DFT results

Compound	System	Theory	Remark	Result
clean (10-10) surface of AlN	surface Al atom (bonded to 3 N, and to F of the adsorbate; 0.2 Å above the adsorbate-free surface's top heavy atom) beside reacted MoF6 (split into F4Mo (on Al and N) and 2 × F (on Al)), adsorbate coverage of 1.08 per nm²	PBEsol ΔSCF on r2SCAN+rVV10 geometries	its lab check passed, but had no case like this; other products may be lower	ΔBE(Al 2p3/2) vs. the substrate peak -0.19 eV
bare a-Al2O3 surface	surface Al atom (bonded to 5 O; 3.0 Å below the adsorbate-free surface's top heavy atom) beside reacted ZnEt2 (split into C2H5Zn (on O) and C2H5 (on Al)), adsorbate coverage of 0.90 per nm²	PBEsol ΔSCF on r2SCAN+rVV10 geometries	its lab check passed, but had no case like this; one small patch, and a learned potential made the glass; other products may be lower	ΔBE(Al 2p3/2) vs. the substrate peak 0.00 eV
α-cristobalite SiO2(101) with 4.9 single silanols per nm²	Al atom (in C2H4Al; bonded to 2 C, and to 2 O of the surface) of the adsorbed product of the step O-AlEt2* → O-Al(CH2CH2)* + C2H6 (earlier: AlEt3 monomer binds at O-H and loses Et as C2H6), coverage 0.61 per nm²	PBEsol ΔSCF on r2SCAN+rVV10 geometries	not checked against measurements; the product may have lower forms	ΔBE(Al 2p3/2) relative to Al bound to 3 C in TEAl vapor 0.27 eV
Si0.5Ge0.5(100)-(2×1), with one H on each dimer atom	Al atom (in C6H18AlN3; bonded to 3 N, and to Ge of the surface) of reacted Al(NMe2)3 (inserted into a surface Ge-Si bond), coverage 0.82 per nm²	PBEsol ΔSCF on r2SCAN+rVV10 geometries	not checked against measurements; one random arrangement of the alloy; other products may be lower	core-level Al 2p3/2 binding-energy shift (relative to Al bonded to 3 N in gaseous Al(NMe2)3) -1.01 eV
clean Rh(111) surface	Al atom (bonded to N, and to 3 Rh of the surface) of intact adsorbed AlH3(NMe3), adsorbate coverage of 1.01 per nm²	PBEsol ΔSCF on r2SCAN+rVV10 geometries	not checked against measurements; partly dissociated, with a bond stretched by over 18%	core-level Al 2p3/2 binding-energy shift (relative to Al bonded to 3 H and N in gaseous AlH3(NMe3), after adding the adsorbate-free surface's work function) 0.10 eV
bare TiSi2 (001) substrate (C54 phase)	Al atom (in C2H6Al; bonded to 2 C, and to 2 Si and 2 Ti of the surface) of reacted AlHMe2 (split into C2H6Al (on Si and Ti) and H (on Si and Ti)), adsorbate coverage of 0.64 per nm²	RPBE ΔSCF on r2SCAN+rVV10 geometries	not checked against measurements; the thin slab distorts; the surface is metastable, as it has a lower form; other products may be lower	core-level Al 2p3/2 binding-energy shift (relative to Al bonded to H and 2 C in gaseous AlHMe2, after adding the adsorbate-free surface's work function) -3.46 eV
clean Al(111) surface	Al atom (in CH3Al; bonded to C, and to 3 Al of the surface) of the adsorbed product of the step AlMe2* → AlMe* + Me* (earlier: AlMe3 monomer dissociates at its bond to Me), adsorbate coverage of 0.91 per nm²	r2SCAN ΔSCF on r2SCAN+rVV10 geometries	not checked against measurements; the product may have lower forms	core-level Al 2p3/2 binding-energy shift (relative to Al bonded to 3 C in gaseous AlMe3, after adding the adsorbate-free surface's work function) -2.84 eV; initial-state part of the Al 2p3/2 shift (relative to Al bonded to 3 C in gaseous AlMe3, after adding the adsorbate-free surface's work function) 1.01 eV; final-state (screening) part of the Al 2p3/2 shift (relative to Al bonded to 3 C in gaseous AlMe3, after adding the adsorbate-free surface's work function) -3.85 eV
bare MgO(100)	Al atom (bonded to O and 2 C, and to O of the surface) of intact adsorbed AlMe2(OiPr), coverage 0.71 per nm²	r2SCAN ΔSCF on r2SCAN+rVV10 geometries	not checked against measurements	Al 2p3/2 BE shift from Al coordinated to O and 2 C in dimethylaluminum isopropoxide (DMAI) vapor -2.16 eV; initial-state part of the Al 2p3/2 shift (relative to Al bonded to O and 2 C in gaseous AlMe2(OiPr)) -1.09 eV; Al 2p3/2 CLS, final-state (screening) term, relative to Al bonded to O and 2 C in gaseous AlMe2(OiPr) -1.07 eV
hydroxylated monoclinic HfO2(-111), with 2.3 terminal OH, 2.3 bridging OH and 2.3 H2O per nm²	Al atom (in C4H10AlO; bonded to O and C, and to 2 O of the surface) of the adsorbed product of the step O-H* + AlMe2(OiPr) → O-AlMe(OiPr)* + CH4, coverage 0.76 per nm²	HSE06 ΔSCF on r2SCAN+rVV10 geometries	not checked against measurements; the product may have lower forms	Al 2p3/2 BE shift from Al coordinated to O and 2 C in dimethylaluminum isopropoxide (DMAI) vapor -0.62 eV